- AlZn10La (I41/amd, tetragonal): anisotropic Eliashberg theory in r2SCAN r2SCAN superconducting critical temperature from the anisotropic Eliashberg equations 0.4 K
- Mo2Zr2GeC3 (P63/mmc, hexagonal): anisotropic Eliashberg theory in r2SCAN r2SCAN superconducting critical temperature from the anisotropic Eliashberg equations 26.9 K
- Mg3B4O (P3m1, trigonal): anisotropic Eliashberg theory in r2SCAN r2SCAN superconducting critical temperature from the anisotropic Eliashberg equations 46.7 K
- Ru2YHoB4 (Pmn21, orthorhombic): anisotropic Eliashberg theory in r2SCAN r2SCAN superconducting critical temperature from the anisotropic Eliashberg equations 21.8 K